First-principles data

TASK on r2SCAN geometries predicts that B-doped 4H-SiC (P6₃mc, 1.0×10²¹ cm⁻³, 2.08% of C sites substituted) (periodic array of neutral dopants, site beside 4 Si (quasi-cubic), at the undoped r2SCAN lattice, site symmetry 3m, no spin-orbit coupling) (remark: not checked against measurements; another form is close in energy, and other methods may prefer it) has a magnetic moment per dopant of 0.34 μB, a magnetic moment on B of 0.05 μB and a magnetic moment on B's neighbors of 0.03 μB.